cesium potassium manganese hydride CsKMnH6 (F-43m), neutral Cs vacancy defect, 36-atom supercell; PBEsol; average nearest-neighbor outward relaxation at the defect site: 0.041 Å; largest host-atom relaxation distance: 0.102 Å
CsCl-type PdAl, neutral Al-on-Pd antisite, 32-atom supercell; PBE; average nearest-neighbor outward relaxation at the defect site: 0.078 Å; largest host-atom relaxation distance: 0.087 Å
Cd3SSe2 (P3m1), neutral Cd vacancy defect (site 3 of 6), 36-atom supercell; PBEsol; average nearest-neighbor outward relaxation at the defect site: -0.022 Å; largest host-atom relaxation distance: 0.133 Å
Mg2PCl (P3m1), neutral Cl vacancy defect, 36-atom supercell; PBE; average nearest-neighbor outward relaxation at the defect site: -0.222 Å; largest host-atom relaxation distance: 0.222 Å
InAlAsBi (Pm), neutral Bi-on-In antisite (site 1 of 2), 32-atom supercell; r2SCAN; average nearest-neighbor outward relaxation at the defect site: 0.154 Å; largest host-atom relaxation distance: 0.304 Å
CsCl-type TiZn, neutral Ti vacancy defect, 32-atom supercell; PBEsol; average nearest-neighbor outward relaxation at the defect site: -0.172 Å; largest host-atom relaxation distance: 0.172 Å
TiGeO4 (I4_1/a), neutral Ti-on-Ge antisite, 24-atom supercell; PBEsol; average nearest-neighbor outward relaxation at the defect site: 0.068 Å; largest host-atom relaxation distance: 0.120 Å
Mo4Se5S3 (Cm), neutral Se vacancy defect (site 5 of 5), 24-atom supercell; r2SCAN+D3(BJ); average nearest-neighbor outward relaxation at the defect site: -0.045 Å; largest host-atom relaxation distance: 0.065 Å
zirconium nitride Zr3N4 (I-43d), neutral N vacancy defect, 28-atom supercell; PBEsol; average nearest-neighbor outward relaxation at the defect site: 0.003 Å; largest host-atom relaxation distance: 0.161 Å
Na2SeO4 (Fddd), neutral O vacancy defect, 28-atom supercell; PBEsol; average nearest-neighbor outward relaxation at the defect site: -0.206 Å; largest host-atom relaxation distance: 0.280 Å
Ga2Al2GeO8 (C2/m), neutral O vacancy (next to 2 Al and 1 Ge), 39-atom cell; r2SCAN; average nearest-neighbor outward relaxation at the defect site: 0.019 Å; largest host-atom relaxation distance: 0.218 Å
WSeTe (P-6m2), neutral Te vacancy defect, 24-atom supercell; rev-vdW-DF2; average nearest-neighbor outward relaxation at the defect site: -0.177 Å; largest host-atom relaxation distance: 0.227 Å
InAlPAs (R3m), neutral Al vacancy defect, -1.5% biaxial strain in the (0001) plane of the ordered structure, 28-atom supercell; PBEsol; average nearest-neighbor outward relaxation at the defect site: -0.583 Å; largest host-atom relaxation distance: 2.188 Å
MgAgAs-type YAuPb, neutral Y-on-Pb antisite, 24-atom supercell; r2SCAN; average nearest-neighbor outward relaxation at the defect site: -0.128 Å; largest host-atom relaxation distance: 0.128 Å
gallium aluminum arsenide Ga5AlAs6 (R3), neutral Al-on-As antisite (site 4 of 4), 24-atom supercell; PBEsol; average nearest-neighbor outward relaxation at the defect site: 0.040 Å; largest host-atom relaxation distance: 0.140 Å
Ba-Al compound BaAl4 (I4/mmm), neutral Al vacancy defect (4-fold site), 45-atom supercell; r2SCAN; average nearest-neighbor outward relaxation at the defect site: 0.004 Å; largest host-atom relaxation distance: 0.091 Å